DFT results

1. Nb6Ni7 (R-3m): r2SCAN average volume per atom 14 Å^3/atom